DFT results

crystal & system & theory & remark & lowest removal energy found among the sites, with any ligands supplied by the surface [eV] \\
\hline
SrO-terminated tetragonal SrTiO$_3$(001), initially clean, with 5.0 HCl nm⁻² adsorbed & removal of one surface atom as SrCl2(g), surface unit cell of 1.21 nm² & r²SCAN+rVV10 & not checked against measurements; a rebuilt layer, which a real surface needn't reach; an upper bound & 4.26 \\
initially bare 4H-SiC(11-20), after adsorbing 22.4 H per nm² & removal of one surface atom as SiH3(g), 1.07 nm² cell & rev-vdW-DF2//r²SCAN+rVV10 & not checked against measurements; a rebuilt layer, which a real surface needn't reach; an upper bound & 3.49 \\